Relaxed structures from a DFT study of Ge on Si's site next to P on Si's site in Si3N4 (P63/m)

They can include metastable forms and reference structures, such as a clean host or a free molecule. Learned potentials proposed many of the starting structures, and made any amorphous part.

A periodic cell (GeN96PSi70, charge -3), relaxed in HSE06:
168
Lattice="0 -13.173 0 11.4082 -6.5865 0 -3.8027 6.5865 11.6245" pbc="T T T"
N 8.631 -15.367 0.697
Si 5.396 -14.695 0.701
Si 10.025 -14.333 0.713
N 5.21 -12.968 0.721
N 1.376 -11.204 0.733
N 8.973 -11.207 0.73
Si -0.21 -10.5 0.731
Si 7.396 -10.503 0.729
N 0.002 -8.788 0.702
N 4.823 -8.761 0.724
N 7.604 -8.781 0.741
Si 1.589 -8.107 0.732
Si 9.201 -8.109 0.745
Si 6.224 -7.74 0.729
N 1.417 -6.384 0.726
N 9.012 -6.383 0.726
N 5.181 -4.606 0.72
Si 3.589 -3.909 0.716
N 3.802 -2.193 0.72
Si 2.418 -1.153 0.725
N 1.019 -2.18 0.76
N 6.239 -15.14 2.143
N 9.986 -13.391 2.132
N 10.398 -17.596 2.178
Si 7.836 -15.84 2.162
N 2.406 -13.378 2.181
Si 5.183 -12.018 2.176
Si 2.21 -11.653 2.186
Si 9.812 -11.676 2.196
N 3.804 -10.979 2.172
N 6.579 -10.991 2.178
Si 4.012 -9.262 2.178
N 2.435 -8.558 2.173
N 10.038 -8.547 2.192
N 6.187 -6.784 2.174
Si 1.38 -5.435 2.181
Si 8.989 -5.427 2.181
Si 6.016 -5.057 2.173
N -0.001 -4.395 2.189
N 2.783 -4.405 2.168
N 7.606 -4.388 2.16
Si 0.21 -2.682 2.203
N 8.657 -15.365 3.588
Si 5.405 -14.699 3.597
N 5.216 -12.968 3.626
N 1.38 -11.211 3.635
N 8.988 -11.111 3.606
Si -0.209 -10.484 3.648
Si 7.402 -10.48 3.627
N 0.016 -8.787 3.583
N 4.831 -8.77 3.62
N 7.593 -8.76 3.632
Si 1.591 -8.106 3.641
Si 9.19 -8.102 3.638
Si 6.214 -7.732 3.631
N 1.447 -6.379 3.613
N 9.005 -6.383 3.623
N 5.173 -4.622 3.622
Si 3.584 -3.923 3.632
N 1.02 -2.154 3.642
N 3.811 -2.204 3.613
Si 2.436 -1.159 3.631
Si 10.055 -14.286 3.676
N -1.28 -6.667 4.92
Si 7.867 -2.707 5.041
N 6.264 -2.016 4.992
Si 5.192 -12.006 5.082
Si 2.215 -11.665 5.092
N 3.808 -10.972 5.069
N 6.6 -10.991 5.082
Si 4.007 -9.251 5.08
N 2.464 -8.518 5.071
N 6.17 -6.79 5.081
Si 1.329 -5.451 5.083
Si 9.004 -5.437 5.088
Si -1.562 -5.077 5.057
Si 6.017 -5.062 5.081
N 2.772 -4.436 5.069
N 7.611 -4.423 5.053
N 0.019 -4.334 5.09
Si 0.205 -2.647 5.095
N -1.374 -1.929 5.086
N 2.421 -0.217 5.077
N -1.002 2.14 5.079
N 8.591 -15.465 6.5
N 5.179 -12.928 6.54
N 1.373 -11.314 6.537
N 9.05 -11.063 6.529
Si 7.423 -10.494 6.534
Si -0.188 -10.448 6.539
N 4.833 -8.774 6.532
N 7.594 -8.767 6.537
Si 1.531 -8.127 6.53
Si 9.189 -8.1 6.544
Si 6.215 -7.731 6.538
N 1.446 -6.371 6.537
N 8.997 -6.381 6.545
N 5.173 -4.614 6.529
Si 3.565 -3.952 6.527
N 3.71 -2.244 6.523
Ge 5.402 -1.578 6.545
Si 2.399 -1.148 6.543
N 0.098 -8.863 6.555
N 0.982 -2.129 6.553
P 8.383 -13.802 7.099
Si 5.195 -12.012 7.996
N 3.809 -10.975 8.003
N 6.602 -10.99 7.994
Si 4.01 -9.253 7.983
N 2.469 -8.51 7.994
N 6.178 -6.773 7.982
N -1.598 -6.742 8.046
Si 1.379 -5.447 7.975
Si -1.582 -5.027 7.982
Si 6.033 -5.022 7.998
N 0.018 -4.381 8.01
N 2.783 -4.425 8.001
N 7.614 -4.379 8.034
Si 0.198 -2.666 7.997
Si 7.824 -2.583 8.022
N -1.379 -1.953 8.001
N 2.417 -0.217 8.012
Si -2.427 1.177 7.994
Si 2.213 1.51 7.983
N -1 2.136 7.991
N 6.101 -2.211 8.1
Si 7.403 -10.479 9.446
N 4.838 -8.776 9.435
N 7.598 -8.764 9.439
Si 1.589 -8.107 9.416
Si -1.405 -7.748 9.43
Si 6.217 -7.728 9.427
N 1.386 -6.379 9.444
Si 3.586 -3.926 9.45
Si -2.217 -1.511 9.45
N 5.226 0.184 9.444
N 1.378 1.979 9.44
Si -0.222 2.69 9.419
N 0.001 -8.768 9.462
N 5.157 -4.646 9.462
N -2.405 -4.531 9.461
N 1.002 -2.164 9.451
N 3.769 -2.207 9.498
Si 5.368 -1.559 9.484
Si 2.411 -1.159 9.456
N -2.401 0.206 9.45
N -2.723 4.308 9.536
Si 5.191 -12.027 10.892
N 3.807 -10.986 10.887
N 6.594 -11.006 10.896
Si 4.017 -9.267 10.877
N 2.434 -8.553 10.879
N -1.418 -6.786 10.909
N 6.187 -6.801 10.884
Si 1.369 -5.433 10.892
Si -1.598 -5.064 10.895
Si 6.004 -5.08 10.907
N -0.004 -4.386 10.908
N 2.774 -4.417 10.905
N 7.594 -4.414 10.939
Si 0.202 -2.673 10.9
Si 7.825 -2.704 10.932
N -1.375 -1.96 10.903
N 6.232 -1.983 10.931
N 2.385 -0.2 10.904
Si -2.42 1.152 10.897
Si 2.208 1.528 10.887
N -1.007 2.16 10.894

A periodic cell (GeN96PSi70, charge -1), relaxed in HSE06:
168
Lattice="0 -13.173 0 11.4082 -6.5865 0 -3.8027 6.5865 11.6245" pbc="T T T"
N 8.737 -15.473 0.705
Si 10.048 -14.333 0.719
P 6.608 -13.927 0.684
N 5.209 -12.92 0.721
N 1.362 -11.196 0.725
N 8.985 -11.182 0.722
Si -0.22 -10.498 0.725
Si 7.393 -10.494 0.718
N 0.016 -8.786 0.727
N 7.598 -8.778 0.718
N 4.814 -8.746 0.725
Si 1.593 -8.095 0.729
Si 9.193 -8.117 0.72
Si 6.223 -7.736 0.723
N 1.37 -6.384 0.724
N 9.019 -6.389 0.723
N 5.17 -4.65 0.724
Si 3.592 -3.858 0.729
N 3.717 -2.241 0.743
N 0.938 -2.122 0.729
Si 2.464 -1.21 0.732
N 6.434 -15.003 2.041
N 10.39 -17.594 2.185
Si 7.907 -15.899 2.173
N 2.372 -13.37 2.179
N 9.982 -13.389 2.177
Si 5.152 -11.952 2.169
Si 2.192 -11.662 2.175
Si 9.809 -11.657 2.175
N 6.579 -10.964 2.176
N 3.771 -10.944 2.158
Si 4.001 -9.235 2.177
N 10.001 -8.574 2.185
N 2.427 -8.526 2.187
N 6.2 -6.796 2.182
Si 8.992 -5.451 2.182
Si 1.372 -5.439 2.181
Si 6.002 -5.069 2.164
N 2.794 -4.488 2.183
N -0.011 -4.396 2.185
N 7.608 -4.415 2.189
Si 0.19 -2.672 2.167
Ge 5.402 -14.696 3.516
N 8.683 -15.405 3.647
Si 10.041 -14.333 3.637
N 5.184 -12.885 3.61
N 1.374 -11.194 3.636
N 8.97 -11.213 3.633
Si -0.212 -10.5 3.638
Si 7.391 -10.494 3.634
N 0.008 -8.787 3.635
N 4.813 -8.753 3.633
N 7.597 -8.78 3.646
Si 1.59 -8.102 3.647
Si 9.189 -8.115 3.638
Si 6.221 -7.739 3.633
N 1.373 -6.388 3.644
N 9.024 -6.39 3.639
N 5.192 -4.588 3.626
Si 3.571 -3.941 3.614
N 0.989 -2.173 3.629
N 3.737 -2.233 3.636
Si 2.395 -1.155 3.61
Si 5.177 -12.001 5.083
Si 2.209 -11.654 5.084
N 3.795 -10.964 5.09
N 6.585 -10.987 5.09
Si 4.007 -9.252 5.087
N 2.427 -8.544 5.103
N -1.413 -6.797 5.091
N 6.192 -6.786 5.083
Si 1.371 -5.44 5.093
Si 8.996 -5.439 5.09
Si -1.596 -5.071 5.086
Si 6.02 -5.056 5.08
N -0.006 -4.394 5.093
N 2.784 -4.438 5.087
N 7.618 -4.401 5.09
Si 0.205 -2.678 5.083
Si 7.843 -2.688 5.094
N -1.384 -1.979 5.092
N 6.275 -1.973 5.096
N 2.385 -0.206 5.077
N -1.01 2.167 5.094
N 8.645 -15.361 6.549
N 5.209 -12.967 6.526
N 1.379 -11.2 6.541
N 8.979 -11.207 6.541
Si -0.207 -10.499 6.548
Si 7.396 -10.497 6.54
N 0.009 -8.785 6.546
N 4.82 -8.755 6.534
N 7.603 -8.779 6.545
Si 9.196 -8.107 6.544
Si 6.223 -7.736 6.536
N 9.02 -6.383 6.544
N 5.181 -4.614 6.535
Si 3.592 -3.913 6.528
N 1.022 -2.178 6.534
N 3.81 -2.196 6.527
Si 5.407 -1.523 6.52
Si 2.427 -1.155 6.527
Si 1.598 -8.107 6.573
Si -1.371 -7.743 6.551
N 1.4 -6.384 6.551
Si 5.184 -12.02 7.982
N 3.806 -10.977 7.981
N 6.591 -11.006 7.987
Si 4.02 -9.26 7.99
N 2.442 -8.536 8.035
N -1.403 -6.796 8.002
N 6.198 -6.788 7.988
Si 1.378 -5.43 7.996
Si -1.592 -5.073 7.996
Si 6.017 -5.062 7.989
N -0.002 -4.388 7.993
N 2.784 -4.411 7.984
N 7.608 -4.388 7.99
Si 0.213 -2.674 7.988
Si 7.827 -2.672 8
N -1.37 -1.967 7.992
N 6.238 -1.967 7.983
N 2.393 -0.204 7.984
Si -2.418 1.159 7.996
Si 2.214 1.524 7.994
N -1.011 2.174 8
Si 7.394 -10.501 9.441
N 4.889 -8.816 9.416
N 7.62 -8.786 9.445
Si 6.245 -7.744 9.437
N -2.43 -4.614 9.442
N 5.174 -4.619 9.441
Si 3.592 -3.908 9.434
N 1.017 -2.17 9.442
N 3.8 -2.194 9.424
Si -2.206 -1.514 9.445
Si 5.392 -1.524 9.431
Si 2.423 -1.153 9.437
N -2.413 0.202 9.439
N 5.212 0.202 9.433
N 1.388 1.982 9.446
N 0.026 -8.779 9.453
Si 1.609 -8.08 9.524
Si -1.363 -7.743 9.472
N 1.392 -6.356 9.459
Si -0.207 2.679 9.465
N -2.776 4.41 9.452
Si 5.185 -12.031 10.891
N 3.799 -10.996 10.882
N 6.589 -11.011 10.892
Si 4.08 -9.303 10.869
N 2.59 -8.403 10.922
N -1.419 -6.786 10.905
N 6.189 -6.797 10.893
Si 1.348 -5.383 10.888
Si -1.61 -5.08 10.902
Si 6.014 -5.065 10.897
N -0.027 -4.366 10.902
N 2.773 -4.385 10.884
N 7.602 -4.39 10.891
Si 0.204 -2.656 10.897
Si 7.808 -2.666 10.906
N 6.21 -1.98 10.882
N -1.37 -1.946 10.9
N 2.399 -0.21 10.889
Si -2.419 1.158 10.896
Si 2.197 1.516 10.908
N -1.005 2.126 10.889

A periodic cell (GeN96PSi70, net moment 1 μB), relaxed in HSE06:
168
Lattice="0 -13.173 0 11.4082 -6.5865 0 -3.8027 6.5865 11.6245" pbc="T T T"
N 8.623 -15.347 0.711
Si 5.427 -14.698 0.727
Si 10.031 -14.328 0.711
N 5.241 -12.97 0.726
N 1.376 -11.252 0.715
N 8.992 -11.188 0.718
Si -0.199 -10.512 0.721
Si 7.402 -10.492 0.725
N 0.003 -8.788 0.721
N 4.83 -8.759 0.731
N 7.621 -8.776 0.722
Si 1.592 -8.104 0.727
Si 9.22 -8.106 0.725
Si 6.235 -7.74 0.735
N 1.41 -6.376 0.724
N 9.028 -6.381 0.723
N 5.178 -4.638 0.734
Si 3.602 -3.903 0.736
N 1.019 -2.163 0.734
N 3.874 -2.22 0.724
Ge 2.493 -14.148 0.767
N 10.398 -17.585 2.181
Si 7.824 -15.857 2.168
N 6.249 -15.143 2.186
N 9.995 -13.373 2.158
Si 5.185 -12.016 2.18
Si 2.214 -11.645 2.217
Si 9.824 -11.644 2.171
N 3.81 -10.968 2.176
N 6.591 -10.993 2.175
Si 4.019 -9.259 2.181
N 2.431 -8.554 2.177
N 10.044 -8.556 2.186
N 6.207 -6.797 2.189
Si 1.385 -5.427 2.181
Si 8.997 -5.436 2.179
Si 6.018 -5.074 2.183
N 0.006 -4.387 2.18
N 2.788 -4.409 2.183
N 7.612 -4.399 2.174
Si 0.234 -2.664 2.187
N 2.344 -13.314 2.452
N 8.63 -15.359 3.618
Si 5.392 -14.693 3.63
Si 10.022 -14.326 3.601
N 5.228 -12.967 3.632
N 8.981 -11.203 3.624
Si -0.211 -10.486 3.638
Si 7.395 -10.499 3.629
N -0.007 -8.77 3.623
N 4.824 -8.762 3.636
N 7.61 -8.785 3.637
Si 1.591 -8.109 3.629
Si 9.204 -8.113 3.636
Si 6.23 -7.746 3.638
N 1.411 -6.382 3.631
N 9.02 -6.387 3.633
N 5.177 -4.622 3.632
Si 3.592 -3.911 3.637
N 1.384 -11.134 3.668
N 1.023 -2.213 3.674
N 3.803 -2.198 3.669
Si 2.407 -1.168 3.753
Si 5.183 -12.021 5.084
Si 2.206 -11.655 5.105
N 3.802 -10.983 5.092
N 6.584 -10.996 5.081
Si 4.012 -9.266 5.083
N 2.431 -8.552 5.083
N -1.419 -6.797 5.053
N 6.196 -6.797 5.089
Si 1.381 -5.437 5.086
Si 8.985 -5.438 5.083
Si -1.597 -5.072 5.074
Si 6.009 -5.073 5.083
N -0.007 -4.408 5.102
N 2.785 -4.419 5.091
N 7.601 -4.401 5.077
Si 0.206 -2.694 5.11
Si 7.807 -2.688 5.059
N -1.377 -1.98 5.097
N 6.23 -1.973 5.084
N -1.024 2.174 5.086
N 2.375 -0.207 5.187
N 8.623 -15.369 6.506
N 5.215 -12.968 6.539
N 8.969 -11.226 6.53
Si -0.212 -10.509 6.535
Si 7.387 -10.502 6.534
N 0 -8.793 6.519
N 4.813 -8.761 6.54
N 7.603 -8.786 6.543
Si 1.591 -8.111 6.53
Si 9.196 -8.112 6.544
Si -1.385 -7.776 6.465
Si 6.221 -7.745 6.539
N 1.404 -6.388 6.541
N 9.016 -6.385 6.54
N 5.177 -4.613 6.535
Si 3.59 -3.911 6.541
Si 5.393 -1.52 6.536
N 1.371 -11.197 6.559
N 1.017 -2.201 6.569
N 3.8 -2.195 6.568
Si 2.409 -1.161 6.604
N -1.436 -6.843 7.934
Si 5.177 -12.017 7.99
N 3.794 -10.978 7.998
N 6.574 -10.99 7.986
Si 4.006 -9.262 7.99
N 2.409 -8.564 7.993
N 6.192 -6.787 7.986
Si 1.386 -5.434 7.99
Si -1.608 -5.066 7.985
Si 6.009 -5.065 7.986
N -0.011 -4.415 7.998
N 2.784 -4.414 7.994
N 7.605 -4.394 7.987
Si 0.203 -2.692 8.012
Si 7.815 -2.688 7.952
N -1.376 -1.974 7.999
N 6.245 -1.966 7.989
N 2.376 -0.2 8.04
Si -2.424 1.147 7.992
Si 2.2 1.527 8.01
N -1.028 2.181 7.991
P -1.413 -7.739 9.329
Si 7.382 -10.478 9.434
N 4.82 -8.756 9.435
N 7.596 -8.765 9.445
N -0.071 -8.73 9.397
Si 1.586 -8.088 9.44
Si 6.219 -7.729 9.44
N 1.42 -6.375 9.445
N -2.433 -4.558 9.411
N 5.181 -4.609 9.439
Si 3.593 -3.91 9.446
Si 5.401 -1.518 9.442
N -2.386 0.207 9.447
N 5.213 0.206 9.441
Si -0.237 2.68 9.445
N -2.727 4.411 9.394
N 1.021 -2.192 9.459
N 3.808 -2.194 9.452
Si -2.213 -1.523 9.45
Si 2.42 -1.161 9.473
N 1.361 2.011 9.459
N -1.48 -6.756 10.544
Si 5.187 -12.018 10.895
N 3.802 -10.98 10.892
N 6.587 -10.993 10.89
Si 4.015 -9.265 10.884
N 2.426 -8.561 10.877
N 6.2 -6.778 10.891
Si 1.388 -5.429 10.903
Si -1.594 -5.069 10.854
Si 6.024 -5.05 10.891
N 0.001 -4.399 10.902
N 2.789 -4.407 10.898
N 7.619 -4.371 10.874
Si 0.211 -2.683 10.912
N -1.374 -1.973 10.902
N 6.258 -1.957 10.883
N 2.392 -0.202 10.909
Si -2.419 1.161 10.898
Si 2.207 1.524 10.907
N -1.022 2.194 10.902
Si -3.557 3.933 10.915

A periodic cell (GeN96PSi70, charge +1), relaxed in HSE06:
168
Lattice="0 -13.173 0 11.4082 -6.5865 0 -3.8027 6.5865 11.6245" pbc="T T T"
N 8.632 -15.348 0.723
Si 5.429 -14.698 0.727
Ge 2.449 -14.301 0.713
Si 10.032 -14.324 0.726
N 5.185 -12.975 0.726
N 1.379 -11.191 0.726
N 8.982 -11.194 0.726
Si -0.21 -10.491 0.727
Si 7.388 -10.501 0.725
N 0.003 -8.775 0.723
N 4.832 -8.753 0.727
N 7.618 -8.785 0.711
Si 1.593 -8.1 0.724
Si 9.199 -8.113 0.743
Si 6.234 -7.737 0.727
N 1.393 -6.369 0.719
N 9.043 -6.393 0.719
N 5.192 -4.646 0.728
Si 3.617 -3.948 0.731
N 0.932 -2.229 0.653
N 3.865 -2.249 0.726
N 10.396 -17.583 2.18
Si 7.831 -15.853 2.182
N 6.252 -15.138 2.184
N 9.99 -13.383 2.18
N 2.36 -13.341 2.244
Si 5.176 -12.017 2.181
Si 9.805 -11.665 2.183
Si 2.206 -11.617 2.194
N 3.804 -10.966 2.179
N 6.586 -11.002 2.175
Si 4.019 -9.25 2.179
N 10.031 -8.563 2.185
N 2.432 -8.545 2.175
N 6.216 -6.798 2.183
Si 1.381 -5.437 2.184
Si 8.999 -5.437 2.179
Si 6.028 -5.075 2.184
N -0.009 -4.408 2.169
N 2.78 -4.41 2.176
N 7.618 -4.397 2.175
Si 0.182 -2.706 2.187
N 8.632 -15.358 3.64
Si 5.399 -14.691 3.63
Si 10.026 -14.329 3.635
N 5.209 -12.967 3.632
N 1.376 -11.176 3.647
N 8.977 -11.205 3.631
Si -0.215 -10.49 3.638
Si 7.391 -10.502 3.632
N 0 -8.776 3.631
N 4.822 -8.759 3.634
N 7.606 -8.787 3.631
Si 1.593 -8.107 3.633
Si 9.193 -8.108 3.644
Si 6.227 -7.744 3.636
N 1.408 -6.382 3.633
N 9.022 -6.384 3.633
N 5.18 -4.617 3.628
Si 3.594 -3.911 3.631
N 1.02 -2.191 3.614
N 3.802 -2.191 3.629
Si 2.417 -1.154 3.658
Si 5.182 -12.018 5.086
Si 2.208 -11.648 5.094
N 3.801 -10.979 5.09
N 6.584 -10.997 5.084
Si 4.013 -9.262 5.087
N 2.428 -8.555 5.086
N -1.419 -6.793 5.086
N 6.198 -6.793 5.086
Si 1.381 -5.433 5.086
Si 8.988 -5.433 5.086
Si -1.595 -5.067 5.085
Si 6.012 -5.069 5.084
N -0.002 -4.395 5.079
N 2.783 -4.41 5.083
N 7.604 -4.395 5.09
Si 0.211 -2.681 5.084
Si 7.817 -2.682 5.089
N -1.371 -1.971 5.088
N 6.234 -1.97 5.085
N 2.381 -0.204 5.101
N -1.021 2.179 5.09
N 5.215 -12.969 6.54
N 1.372 -11.201 6.548
N 8.977 -11.199 6.534
Si -0.212 -10.496 6.541
Si 7.391 -10.495 6.536
N -0.003 -8.779 6.543
N 4.821 -8.762 6.54
N 7.607 -8.78 6.539
Si 1.592 -8.107 6.538
Si 9.199 -8.107 6.542
Si -1.386 -7.745 6.532
Si 6.223 -7.743 6.537
N 1.405 -6.382 6.539
N 9.017 -6.381 6.54
N 5.176 -4.614 6.536
Si 3.589 -3.911 6.536
N 1.021 -2.182 6.537
N 3.803 -2.195 6.543
Si 5.392 -1.518 6.529
Si 2.419 -1.155 6.548
N 8.624 -15.361 6.556
Si 5.188 -12.018 7.992
N 3.807 -10.979 8.001
N 6.586 -10.993 7.991
Si 4.016 -9.26 7.993
N 2.425 -8.56 7.994
N -1.452 -6.799 7.987
N 6.192 -6.79 7.989
Si 1.377 -5.433 7.99
Si -1.602 -5.06 7.987
Si 6.005 -5.072 7.985
N -0.006 -4.396 7.99
N 2.781 -4.411 7.991
N 7.601 -4.399 8.005
Si 0.211 -2.677 7.992
Si 7.799 -2.695 7.988
N -1.37 -1.959 7.996
N 6.234 -1.972 7.988
N 2.4 -0.205 7.998
Si -2.42 1.153 7.989
Si 2.215 1.522 7.995
N -1.026 2.185 7.999
Si 7.389 -10.482 9.44
N 4.829 -8.757 9.445
N 7.605 -8.768 9.447
Si 1.591 -8.106 9.445
Si -1.38 -7.728 9.433
Si 6.227 -7.732 9.442
N 1.4 -6.382 9.444
N -2.428 -4.578 9.432
N 5.177 -4.608 9.441
Si 3.583 -3.915 9.443
N 1.028 -2.176 9.442
Si -2.21 -1.515 9.446
Si 5.391 -1.524 9.423
Si 2.427 -1.154 9.446
N 5.234 0.195 9.449
Si -0.204 2.671 9.446
N -0.016 -8.78 9.451
N 3.812 -2.199 9.455
N -2.407 0.217 9.45
N 1.379 1.971 9.451
N -2.827 4.389 9.518
N -1.425 -6.733 10.822
Si 5.195 -12.018 10.897
N 3.814 -10.982 10.897
N 6.592 -10.992 10.896
Si 4.025 -9.264 10.895
N 2.442 -8.554 10.891
N 6.214 -6.771 10.898
Si 1.372 -5.431 10.896
Si 5.985 -5.062 10.895
Si -1.593 -5.013 10.883
N 0.006 -4.372 10.899
N 2.784 -4.42 10.898
N 7.601 -4.326 10.885
Si 0.221 -2.659 10.898
P 7.785 -2.687 10.891
N -1.367 -1.956 10.898
N 6.274 -2.009 10.89
N 2.41 -0.208 10.896
Si -2.405 1.16 10.896
Si 2.225 1.514 10.897
N -1.014 2.176 10.901

A periodic cell (GeN96PSi70, charge +1), relaxed in HSE06:
168
Lattice="0 -13.173 0 11.4082 -6.5865 0 -3.8027 6.5865 11.6245" pbc="T T T"
N 8.628 -15.35 0.72
Si 5.435 -14.693 0.727
Si 10.033 -14.332 0.725
N 5.188 -12.973 0.722
N 1.376 -11.238 0.708
N 8.984 -11.201 0.725
Si -0.211 -10.507 0.721
Si 7.398 -10.496 0.726
N 0.006 -8.791 0.726
N 4.826 -8.753 0.724
N 7.611 -8.781 0.717
Si 1.593 -8.107 0.726
Si 9.202 -8.107 0.724
Si 6.232 -7.736 0.724
N 1.408 -6.381 0.724
N 9.021 -6.383 0.723
N 5.188 -4.645 0.729
Si 3.612 -3.949 0.73
N 3.881 -2.251 0.704
N 0.972 -2.207 0.727
Ge 2.449 -1.157 0.728
N 10.397 -17.588 2.178
Si 7.831 -15.852 2.178
N 6.254 -15.132 2.183
N 10 -13.383 2.179
N 2.403 -13.334 2.241
Si 5.18 -12.014 2.18
Si 9.813 -11.66 2.18
Si 2.218 -11.621 2.189
N 3.81 -10.961 2.172
N 6.59 -11.002 2.175
Si 4.021 -9.247 2.18
N 2.429 -8.557 2.178
N 10.026 -8.561 2.183
N 6.209 -6.796 2.182
Si 1.38 -5.434 2.181
Si 8.993 -5.436 2.179
Si 6.026 -5.074 2.185
N -0.004 -4.4 2.184
N 2.786 -4.415 2.178
N 7.614 -4.393 2.18
Si 0.194 -2.687 2.196
N 8.634 -15.351 3.633
Si 5.398 -14.688 3.63
Si 10.033 -14.327 3.632
N 5.211 -12.964 3.631
N 1.379 -11.18 3.638
N 8.979 -11.211 3.635
Si -0.212 -10.493 3.633
Si 7.394 -10.502 3.632
N 0.002 -8.779 3.638
N 4.823 -8.755 3.635
N 7.605 -8.787 3.635
Si 1.594 -8.106 3.632
Si 9.194 -8.109 3.636
Si 6.23 -7.742 3.636
N 1.411 -6.382 3.633
N 9.018 -6.383 3.634
N 5.183 -4.615 3.631
Si 3.596 -3.912 3.631
N 1.02 -2.177 3.635
N 3.804 -2.192 3.624
Si 2.422 -1.152 3.659
Si 5.182 -12.017 5.084
Si 2.212 -11.646 5.088
N 3.803 -10.974 5.086
N 6.586 -10.999 5.085
Si 4.016 -9.258 5.086
N 2.429 -8.555 5.087
N -1.401 -6.793 5.096
N 6.202 -6.791 5.087
Si 1.383 -5.429 5.083
Si 8.987 -5.433 5.084
Si -1.589 -5.066 5.085
Si 6.015 -5.066 5.086
N 0 -4.39 5.09
N 2.787 -4.41 5.085
N 7.607 -4.39 5.09
Si 0.212 -2.674 5.09
Si 7.814 -2.677 5.075
N -1.376 -1.975 5.089
N 6.234 -1.965 5.084
N 2.388 -0.2 5.102
N -1.02 2.178 5.086
N 8.626 -15.344 6.532
N 5.209 -12.965 6.538
N 1.372 -11.198 6.541
N 8.973 -11.232 6.545
Si -0.21 -10.503 6.535
Si 7.388 -10.501 6.538
N 4.816 -8.753 6.541
N 7.607 -8.786 6.541
Si 1.595 -8.104 6.534
Si 9.197 -8.108 6.539
Si -1.375 -7.762 6.523
Si 6.227 -7.74 6.539
N 1.401 -6.381 6.539
N 9.017 -6.38 6.54
N 5.182 -4.608 6.539
Si 3.595 -3.906 6.536
N 1.022 -2.18 6.544
N 3.805 -2.189 6.543
Si 5.397 -1.514 6.535
N 0.003 -8.785 6.553
Si 2.42 -1.149 6.551
Si 5.174 -12.015 7.989
N 3.795 -10.972 7.994
N 6.577 -10.994 7.989
Si 4.011 -9.257 7.991
N 2.412 -8.559 7.997
N -1.422 -6.829 8.041
N 6.204 -6.784 7.99
Si 1.389 -5.427 7.986
Si 6.013 -5.061 7.991
Si -1.598 -5.048 7.997
N -0.004 -4.402 7.993
N 2.785 -4.408 7.989
N 7.611 -4.379 8.003
Si 0.211 -2.677 7.993
Si 7.817 -2.673 7.968
N -1.376 -1.978 7.992
N 6.246 -1.958 7.993
N 2.383 -0.196 8.001
Si -2.424 1.151 7.991
Si 2.205 1.53 7.994
N -1.028 2.189 7.992
Si 7.373 -10.483 9.438
N 4.825 -8.756 9.438
N 7.603 -8.775 9.444
N -0.067 -8.733 9.443
Si 1.598 -8.082 9.444
P -1.392 -7.745 9.416
Si 6.226 -7.732 9.442
N 1.407 -6.371 9.442
N -2.441 -4.595 9.429
N 5.176 -4.614 9.443
Si 3.592 -3.91 9.443
N 1.021 -2.181 9.444
N 3.803 -2.195 9.438
Si -2.211 -1.523 9.443
Si 5.389 -1.515 9.438
Si 2.422 -1.154 9.445
N -2.387 0.204 9.443
N 5.207 0.208 9.441
N 1.366 2.009 9.449
Si -0.232 2.666 9.447
N -2.732 4.445 9.438
N -1.413 -6.786 10.749
Si 5.182 -12.02 10.896
N 3.803 -10.975 10.892
N 6.584 -10.998 10.893
Si 4.023 -9.262 10.889
N 2.435 -8.55 10.882
N 6.201 -6.79 10.899
Si 1.387 -5.425 10.899
Si 6.009 -5.068 10.895
Si -1.593 -5.025 10.863
N 0.002 -4.389 10.894
N 2.787 -4.412 10.898
N 7.606 -4.39 10.871
Si 0.216 -2.667 10.9
Si 7.804 -2.684 10.903
N -1.376 -1.977 10.897
N 6.238 -1.963 10.882
N 2.395 -0.202 10.891
Si -2.426 1.148 10.896
Si 2.215 1.521 10.896
N -1.026 2.181 10.9
